Simulation summary

formula & space group & system & functional & remark & result \\
\hline
La3ScSn12 & P4/mmm & - & v2-sregTM & - & density of states within about 0.4 eV of the Fermi level 0.567 states/eV per atom \\
orthorhombic Ag₃PS₄ & Pmn2₁, no. 31 & phosphorus-site bismuth, on 1 of 4 sublattice sites & r²SCAN+rVV10 & - & substitution energy 1.8 eV \\
monoclinic TiNbSi₄ & C2/m, no. 12 & (100) surface, film thickness 6.8 Å & PET-OMAD-S (machine-learned potential) & - & surface energy 1.5 J/m² \\
tetragonal Ba₂Pt₄NiGe₃ & P-4m2, no. 115 & neutral germanium vacancy (4-fold site), 30 atoms per supercell, pure elements as reference & DFT-HSE06 & doubtful: it includes the strain energy of another functional's geometry & formation energy 1.4 eV \\